Simulation summary

At the PBEsol level, hexagonal TaAu3 (space group #194) shows a density of states within about 0.2 eV of the Fermi level of 0.779 states/eV per atom.
According to PBEsol, Cu3Au-type TiIr3 (pressurized to 20 GPa) has a density of states within about 0.2 eV of the Fermi level of 0.605 states/eV per atom and a mean Fermi velocity of 5.315 10⁵ m/s.
At the HSE06 level, ZrTe (space group P-6m2) shows a density of states within about 0.2 eV of the Fermi level of 0.096 states/eV per atom.
According to PBEsol, rhombohedral In4BAs4Sb (space group #160) (pressurized to 3 GPa) (remark: doubtful) has a density of states within about 0.2 eV of the Fermi level of 0.114 states/eV per atom.
At the rMS-RPBEl level, orthorhombic TiCu (space group #51) shows a density of states within about 0.2 eV of the Fermi level of 0.791 states/eV per atom, a mean Fermi velocity of 2.771 10⁵ m/s, a spin polarisation near the Fermi level of 15.72 % and a largest spin moment on one atom of 0.639 μB.
According to HSE06, tetragonal Ir5Co3 (space group #123) has a density of states within about 0.2 eV of the Fermi level of 0.530 states/eV per atom, a spin polarisation near the Fermi level of -13.89 % and a largest spin moment on one atom of 2.364 μB.
According to HSE06, TiPdAu (space group I4mm) (-0.5% biaxial strain in the (110) plane) has a density of states within about 0.2 eV of the Fermi level of 0.334 states/eV per atom, a mean Fermi velocity of 5.280 10⁵ m/s, an energy relative to the unstrained cell of 0.913 meV/atom and a mean in-plane stress, positive in tension of -1.870 GPa.
According to optB88-vdW, tetragonal MgPt2In (space group #139) ((001) in-plane biaxial strain of -1.5%) has a density of states within about 0.2 eV of the Fermi level of 0.246 states/eV per atom, a mean Fermi velocity of 10.15 10⁵ m/s, an energy relative to the unstrained cell of 3.965 meV/atom and a mean in-plane stress, positive in tension of -2.781 GPa.
According to TASK, rock-salt InP (space group Fm-3m) has a density of states within about 0.2 eV of the Fermi level of 0.471 states/eV per atom and a mean Fermi velocity of 7.117 10⁵ m/s.
At the PBEsol level, monoclinic W2SiGe (space group #10) shows a density of states within about 0.2 eV of the Fermi level of 0.652 states/eV per atom, a mean Fermi velocity of 6.692 10⁵ m/s, a shear modulus (Hill average) of 69.03 GPa, a Young's modulus (Hill average) of 187.2 GPa, a Poisson's ratio (Hill average) of 0.356 and a longitudinal speed of sound in a polycrystal of 4.848 km/s.
According to PBEsol, trigonal Ga3PAsSb (space group #156) has a density of states within about 0.2 eV of the Fermi level of 0.035 states/eV per atom, a shear modulus (Hill average) of 38.76 GPa, a Young's modulus (Hill average) of 97.05 GPa, an elastic constant C11 of 120.9 GPa, an elastic constant C12 of 39.90 GPa and an elastic constant C13 of 32.06 GPa.
According to PBEsol, Zr2PdNiCu2In2 (space group P-4m2) has a density of states within about 0.2 eV of the Fermi level of 0.418 states/eV per atom, a shear modulus (Hill average) of 51.59 GPa, a Young's modulus (Hill average) of 138.4 GPa, an elastic constant C11 of 231.7 GPa, an elastic constant C12 of 76.02 GPa and an elastic constant C13 of 129.2 GPa.
At the r2SCAN level, YCo3B2 (space group P6/mmm) (at 15 GPa) shows a density of states within about 0.2 eV of the Fermi level of 0.484 states/eV per atom.
According to rVV10, 2H-vanadium disulfide has a density of states within about 0.2 eV of the Fermi level of 0.413 states/eV per atom, a spin polarisation near the Fermi level of -53.36 % and a largest spin moment on one atom of 0.785 μB.
At the PBEsol level, Hf4InGaO2 (space group P-6m2) shows a density of states within about 0.2 eV of the Fermi level of 0.659 states/eV per atom, a shear modulus (Hill average) of 71.58 GPa, a Young's modulus (Hill average) of 186.2 GPa, an elastic constant C11 of 252.2 GPa, an elastic constant C12 of 82.71 GPa and an elastic constant C13 of 128.1 GPa.
At the LDA (VWN) level, tetragonal AlPtNiZn (space group #119) shows a density of states within about 0.2 eV of the Fermi level of 0.342 states/eV per atom and a mean Fermi velocity of 7.122 10⁵ m/s.
At the r2SCAN level, tetragonal W4MoAl (space group #123) shows a density of states within about 0.2 eV of the Fermi level of 0.947 states/eV per atom, a Drude plasma energy (mean over directions) of 4.325 eV, a Drude plasma energy (in the basal plane) of 4.056 eV, a Drude plasma energy (along c) of 4.818 eV, a resistivity times mean free path, ρλ (mean over directions) of 9.741 10⁻¹⁶ Ω m² and a resistivity times mean free path, ρλ (in the basal plane) of 11.81 10⁻¹⁶ Ω m².
According to PBEsol, tetragonal TiNbCu3Al3 (space group #99) has a density of states within about 0.2 eV of the Fermi level of 0.620 states/eV per atom, a shear modulus (Hill average) of 57.91 GPa, a Young's modulus (Hill average) of 151.6 GPa, an elastic constant C11 of 195.8 GPa, an elastic constant C12 of 93.16 GPa and an elastic constant C13 of 110.5 GPa.
At the r2SCAN level, cubic W3Hg (space group #223) shows a density of states within about 0.2 eV of the Fermi level of 0.348 states/eV per atom.
At the HISS level, orthorhombic TiHf2NbC4 (space group #25) (lattice parameters set to TiTa2NbC4 values) shows a density of states within about 0.2 eV of the Fermi level of 0.145 states/eV per atom.
At the PBEsol level, Y2La2O (space group P4/mmm) (on the lattice of Y2Sc2O) shows a density of states within about 0.2 eV of the Fermi level of 0.920 states/eV per atom, a Drude plasma energy (mean over directions) of 4.551 eV, a Drude plasma energy (in the basal plane) of 4.427 eV, a Drude plasma energy (along c) of 4.787 eV, a resistivity times mean free path, ρλ (mean over directions) of 11.07 10⁻¹⁶ Ω m² and a resistivity times mean free path, ρλ (in the basal plane) of 11.87 10⁻¹⁶ Ω m².
At the vdW-DF-cx level, tetragonal Hf2Mo (space group #139) shows a density of states within about 0.2 eV of the Fermi level of 1.413 states/eV per atom and a mean Fermi velocity of 3.246 10⁵ m/s.
At the r2SCAN level, orthorhombic La2PdIrIn4 (space group #38) shows a density of states within about 0.2 eV of the Fermi level of 0.622 states/eV per atom.
At the PBEsol level, orthorhombic TiMoRuPt (space group #40) shows a density of states within about 0.2 eV of the Fermi level of 0.976 states/eV per atom.
At the r2SCAN level, tetragonal Pt2Pd3 (space group #139) ((110) in-plane biaxial strain of +1.5%) shows a density of states within about 0.2 eV of the Fermi level of 1.841 states/eV per atom, an energy relative to the unstrained cell of 3.065 meV/atom and a mean in-plane stress, positive in tension of 2.026 GPa.
At the PBEsol level, γ-molybdenum monocarbide shows a density of states within about 0.2 eV of the Fermi level of 0.209 states/eV per atom and a mean Fermi velocity of 5.795 10⁵ m/s.
According to OFR2, Zr4CuZn (space group P4/mmm) has a density of states within about 0.2 eV of the Fermi level of 0.870 states/eV per atom.
According to HSE12, In4PN2Sb (space group P-4m2) has a density of states within about 0.2 eV of the Fermi level of 0.178 states/eV per atom.
At the r2SCAN+SOC level, tetragonal Ta2WC2Si (space group #107) shows a density of states within about 0.2 eV of the Fermi level of 0.403 states/eV per atom.
At the rVV10 level, 2H-TaS2 (space group P63/mmc) (+1.5% uniaxial strain along [1-100]) shows a density of states within about 0.2 eV of the Fermi level of 0.840 states/eV per atom, an energy relative to the unstrained cell of 2.248 meV/atom and a uniaxial stress, positive in tension of 2.440 GPa.
At the LDA level, trigonal Hf2SSeTe2 (space group #156) shows a density of states within about 0.2 eV of the Fermi level of 0.260 states/eV per atom.
According to LDA (VWN), Pt3Au2 (space group P-3m1) (+3% biaxial strain in the (11-20) plane) has a density of states within about 0.2 eV of the Fermi level of 0.959 states/eV per atom.